When the (105) surface of HfGeO4 (space group I41/a) is calculated with r2SCAN+rVV10, the surface energy γ is 1.80 J m⁻².